Task: estimate the GGA-PBEsol result for MgZnS2 in Pmn21.
Answer: formation energy from the elements -1.1 eV per atom

Task: estimate the r²SCAN result for monoclinic Sr2MgPt2Sn3 in Cm, no. 8.
Answer: formation energy from the elements -0.8 eV per atom

Task: estimate the RPA@PBEsol result for tetragonal Co2B in I4/mcm, no. 140 (remark: doubtful: it includes the strain energy of another functional's geometry).
Answer: formation energy from the elements -0.2 eV per atom

Task: estimate the GGA-PBEsol result for orthorhombic Ba2Si3 in Cmcm, no. 63.
Answer: formation energy from the elements -0.5 eV per atom

Task: estimate the vdW-DF-cx result for Cr5NiS8 in P-1 (remark: not the ground state; doubtful: it includes the strain energy of another functional's geometry).
Answer: formation energy from the elements -0.8 eV per atom

Q: What does PET-OMat-S (machine-learned potential) give for orthorhombic Sc4CBiPb in Cmcm, no. 63?
A: The formation energy from the elements is -0.7 eV per atom.

Task: estimate the GGA-PBEsol result for Cs2GeI4 in I4/mmm.
Answer: formation energy from the elements -1.2 eV per atom

Task: estimate the PET-OMat-S (machine-learned potential) result for cubic ZrNbFe4 in F-43m, no. 216.
Answer: formation energy from the elements -0.2 eV per atom

Q: What does HSE give for IrFe8 in I4/mmm (remark: doubtful: it includes the strain energy of another functional's geometry)?
A: The formation energy from the elements is 0.3 eV per atom.

Q: What does mBEEF give for orthorhombic CsRbCd2SbAs in Imm2, no. 44?
A: The formation energy from the elements is -0.5 eV per atom.

Q: What does MACE-MPA-0 (machine-learned potential) give for tetragonal Y2Pt2Pd4B in I4/mmm, no. 139?
A: The formation energy from the elements is -0.9 eV per atom.

Task: estimate the GGA-PBEsol result for monoclinic La2AgF8 in C2/m, no. 12.
Answer: formation energy from the elements -3.2 eV per atom

Task: estimate the rVV10 result for ScSbSeTe2 in C2/m.
Answer: formation energy from the elements -0.8 eV per atom

Q: What does PET-OMAD-S (machine-learned potential) give for hexagonal Cd3S2Te in P63mc, no. 186?
A: The formation energy from the elements is -0.5 eV per atom.

Q: What does GGA-PBEsol give for rhombohedral Ca4Zn3Sn in R-3m, no. 166?
A: The formation energy from the elements is -0.3 eV per atom.

Task: estimate the DFT-LDA result for cubic CuTeSe in P213, no. 198 (remark: doubtful: it includes the strain energy of another functional's geometry).
Answer: formation energy from the elements 0.0 eV per atom